First-principles data

Formula  Space group  Functional  Mean distance from the K site to its 4 nearest neighbours [Å]
K6 Nb1 O16 Ta1  #5  DFT-PBE  2.751